DFT results

monoclinic Ba2SiS4 (barium thiosilicate) [P21/m], neutral barium-site vacancy (11-fold site), periodic cell with 28 atoms | PBEsol (remark: doubtful: the moment doesn't fit the electron count, so bands are partly filled on this k-mesh) | total spin magnetic moment of the cell: 0.858 μB | largest local magnetic moment (spin contribution): 0.121 μB
trigonal CaMnF6 [P312] | WC | calculated largest eigenvalue gap in the neighborhood of the Fermi level: 2.310 eV | calculated HOMO-LUMO gap: 2.310 eV
orthorhombic CdGaNO(110) surface [Pca21], thickness t = 8.9 Å | HSE06 | surface energy: 1.48 J/m²
monoclinic ordered BaSe0.2S0.6Te0.2 [Cm] | PBE0 (remark: doubtful: it includes the strain energy of another functional's geometry) | mixing energy relative to Ba5Se4Te and Ba5S4Te in the I4/m structure: 2.708 meV atom⁻¹
monoclinic ordered In0.4Al0.6P [C2], tin substituting for indium, substituted fraction x = 1/6 | PBEsol | substitution energy E_sub: 1.25 eV
tetragonal La2AsSe [P4/mmm] | r2SCAN | enthalpy of formation: -2.10 eV atom⁻¹
monoclinic KCl2(010) surface [C2/m], thickness t = 6.5 Å | HSE06 | calculated energy band gap: 3.95 eV
tetragonal Ti5Te4 [I4/m], lithium substituting for titanium (7-fold site), substituted fraction x = 1/15 | r2SCAN | N(E) within ~0.4 eV of EF: 0.871 states/eV per atom
triclinic In4Ga2N5As [P1], silicon substituting for gallium (4-fold site), substituted fraction x = 1/4 | r2SCAN | N(E) within ~0.4 eV of EF: 0.113 states/eV per atom
orthorhombic Y2MnFe3Ge4 [C222] | PBEsol | average bond length from Fe to its 4 closest atoms: 2.340 Å
orthorhombic Pd5AuInSb [Amm2] | LDA | N(E) within ~0.4 eV of EF: 0.430 states/eV per atom
trigonal Sb4AsTe7 [P-3m1], phosphorus substituting for arsenic, substituted fraction x = 1/4 | rVV10 | N(E) within ~0.4 eV of EF: 0.394 states/eV per atom
WCr2PtN [P4/mmm], neutral C interstitial, 40-atom cell, from the pure elements | SevenNet-0 (machine-learned potential) | energy of formation: -0.30 eV
tetragonal Hf2MnB2 [P4/mbm], molybdenum substituting for manganese, substituted fraction x = 1/6 | PET-OMat-S (machine-learned potential) | substitution energy E_sub: 0.43 eV
Ti4BN2 [Cmcm], As substituting for N, 1 in 12 | PET-OMAD-S (machine-learned potential) | substitution energy E_sub: 5.15 eV
orthorhombic SrS3 (strontium trisulfide) [Aea2], lutetium substituting for strontium, 25% Lu-doped | HSE06 | calculated largest eigenvalue gap in the neighborhood of the Fermi level: 0.868 eV | calculated HOMO-LUMO gap: 0.868 eV | total spin magnetic moment of the cell: 1 μB | largest local magnetic moment (spin contribution): 0.198 μB